HfZrO4 in Pc, N on O's site next to Y on Zr's site, polar orthorhombic phase, Hf and Zr in alternate (001) planes, charge 0, at a 3-fold site of O, C1 symmetry, atom: the defect's N, with 1 O, 2 Hf, 1 Y and 1 Zr as neighbours by DFT (r2SCAN) => largest eigenvalue of the on-site force-constant matrix (all other atoms held fixed) 25.7 eV/Å², second-largest eigenvalue of the single-atom Hessian (all other atoms frozen) 13.8 eV/Å², on-site IFC (softest axis, other atoms fixed) 8.95 eV/Å²